{"formula": "V3C", "sg": "Cmcm", "case": "dilute O solute", "xc": "DFT (r2SCAN)", "solution energy of O on the C site [eV]": -3.35, "enthalpy of solution of O substituting for C at the solubility limit [eV]": 1.56, "relaxation volume of O on the C site [Å3]": 1.7}
{"formula": "Ta4Nb3C6", "sg": "No. 146", "case": "dilute solid solution of oxygen", "xc": "DFT (r2SCAN)", "solution energy of O on the C site [eV]": -2.14, "enthalpy of solution of O substituting for C at the solubility limit [eV]": 1.81, "relaxation volume of O on the C site [Å3]": -1.1}
{"formula": "Nb9Mo2C9", "sg": "No. 2", "case": "dilute solid solution of oxygen", "xc": "DFT (r2SCAN)", "solution energy of O on the C site [eV]": -2.35, "enthalpy of solution of O substituting for C at the solubility limit [eV]": 1.30, "relaxation volume of O on the C site [Å3]": -1.3}
{"formula": "Sc3TiC2", "sg": "No. 164", "case": "dilute solid solution of oxygen", "xc": "DFT (r2SCAN)", "solution energy of O on the C site [eV]": -7.01, "enthalpy of solution of O substituting for C at the solubility limit [eV]": -0.16, "relaxation volume of O on the C site [Å3]": -7.4}
{"formula": "TaNbC", "sg": "No. 156", "case": "dilute solid solution of oxygen", "xc": "DFT (r2SCAN)", "solution energy of O on the C site [eV]": -3.49, "enthalpy of solution of O substituting for C at the solubility limit [eV]": 0.95, "relaxation volume of O on the C site [Å3]": -1.6}
{"formula": "KC2As", "sg": "Cmcm", "case": "dilute O solute", "xc": "DFT (r2SCAN)", "solution energy of O on the C site [eV]": 3.31, "enthalpy of solution of O substituting for C at the solubility limit [eV]": 6.57, "relaxation volume of O on the C site [Å3]": -1.5}
{"formula": "SrCuC", "sg": "No. 164", "case": "dilute solid solution of oxygen", "xc": "DFT (r2SCAN)", "solution energy of O on the C site [eV]": 2.09, "enthalpy of solution of O substituting for C at the solubility limit [eV]": 7.91, "relaxation volume of O on the C site [Å3]": -3.3}
{"formula": "Hf3C2", "sg": "No. 70", "case": "dilute solid solution of oxygen", "xc": "DFT (r2SCAN)", "solution energy of O on the C site [eV]": -5.61, "enthalpy of solution of O substituting for C at the solubility limit [eV]": 0.15, "relaxation volume of O on the C site [Å3]": -3.0}